Simulation summary

We ran r²SCAN+rVV10 on In4Bi3As (space group P-43m) and found that its net magnetic moment μ is 0.00 μB/atom.
We ran r²SCAN on ZrMoAl6 (space group P4/mmm, #123) and found that its net magnetic moment μ is 0.00 μB/atom.
We ran r²SCAN+rVV10 on ordered GaSb0.5P0.5 (space group I-42d, #122) and found that its r2SCAN phonon thermal conductivity in the a direction at 300 K from Boltzmann transport theory is 28.33 W/m·K, its phonon thermal conductivity along b at 300 K from r²SCAN Boltzmann transport calculations is 28.33 W/m·K, its lattice thermal conductivity along [001] at 300 K obtained by solving the BTE with r2SCAN force constants is 25.09 W/m·K, its κ-weighted median phonon MFP (r2SCAN, BTE, 300 K) is 286.1 nm, its lattice contribution to the thermal conductivity at 300 K (directional average, single isotope per element, r2SCAN + BTE) is 28.34 W/m·K and its relative weight of four-phonon processes in the scattering of heat-conducting phonons at 300 K (r2SCAN Boltzmann transport) is 14.0 %.
When Al2Si (space group Fm-3m, #225) is calculated with G₀W₀@r²SCAN, the inelastic lifetime τ of 2 eV electrons in the G0W0 approximation is 6.0 fs, the G0W0 electron inelastic mean free path at 2 eV is 8.9 nm, the G0W0 electron inelastic mean free path at 5 eV is 3.1 nm, the hot-hole lifetime at 2 eV (G0W0) is 8.1 fs and the hole λ_inel (2 eV, G₀W₀) is 7.0 nm.
When the (101) surface of Co2Ge3O8 (space group Pmn21) is calculated with r²SCAN (remark: may be polar), the surface energy γ is 1.21 J/m2.
When Cu3TaTe2Se2 (space group Cmm2) (temperature: 300) is calculated with r²SCAN, the maximum directional lattice thermal conductivity at 300 K from the Boltzmann transport equation with r2SCAN is 4.36 W/m·K, the lattice contribution to the thermal conductivity at 300 K (directional average, single isotope per element, r2SCAN + BTE) is 4.24 W/m·K, the relative weight of four-phonon processes in the scattering of heat-conducting phonons at 300 K (r2SCAN Boltzmann transport) is 7.0 %, the κ-weighted median phonon MFP (r2SCAN, BTE, 300 K) is 88.7 nm, the r2SCAN phonon thermal conductivity in the a direction at 300 K from Boltzmann transport theory is 4.36 W/m·K and the phonon thermal conductivity along b at 300 K from r²SCAN Boltzmann transport calculations is 4.22 W/m·K.
When CaSc2O4 (space group Pnma, #62) is calculated with r²SCAN0, the electronic contribution to the dielectric constant is 3.75, the min. optical phonon freq. (Γ point) is 110 cm-1 and the highest phonon frequency at Γ with the non-analytical term correction is 745 cm-1.
We ran GGA-PBEsol on cubic BAs (space group F-43m, #216) and found that its bulk elastic modulus is 140 GPa. When it is measured, the bulk modulus is 142 GPa (cubic, single crystal).
When CdClF (space group P4/nmm, #129) is calculated with r²SCAN+rVV10, averaged at 300 K, the average hole effective mass is 2.07 mₑ.
When Ga2Ge2O7 (space group C2/c, #15) is calculated with HSE (remark: without LO-TO splitting), the ω_max(Γ) is 950 cm-1.
We ran GGA-PBEsol on Fe13Si3 (space group Pm-3m, #221) and found that its average phonon-limited current spin polarization is 21 %, its phonon-limited current spin polarization P, maximized over direction is 21 %, its abs(mean current spin polarization), e–ph scattering only is 21 % and its minimum eigenvalue of the electron-phonon resistivity tensor ρ_e-ph at 300 K is 30.82 micro-ohm cm.
When ordered Mg0.25Hg0.25Zn0.5S (space group I-4, #82) (temperature: 300) is calculated with r²SCAN, the maximum directional lattice thermal conductivity at 300 K from the Boltzmann transport equation with r2SCAN is 3.48 W/m·K, the lattice contribution to the thermal conductivity at 300 K (directional average, single isotope per element, r2SCAN + BTE) is 3.37 W/m·K, the relative weight of four-phonon processes in the scattering of heat-conducting phonons at 300 K (r2SCAN Boltzmann transport) is 24.0 %, the κ-weighted median phonon MFP (r2SCAN, BTE, 300 K) is 115.4 nm, the r2SCAN phonon thermal conductivity in the a direction at 300 K from Boltzmann transport theory is 3.48 W/m·K and the phonon thermal conductivity along b at 300 K from r²SCAN Boltzmann transport calculations is 3.48 W/m·K.
We ran r²SCAN+U on Mg5O2(AsO4)2 (space group P-1, #2) (NSP calculation) and found that its V/N is 11.8 Å3/atom.
When stannite Cu2HgSiTe4 is calculated with r²SCAN+rVV10, the bulk elastic modulus is 57 GPa.
We ran HSE on Y4Ga4O11 (space group P1, #1) and found that its computed smallest valence-to-conduction band separation at the same k-point is 3.08 eV.
When Ni7PtSi8 (space group P-1, #2) is calculated with r²SCAN, the net magnetic moment μ is 0.00 μB/atom.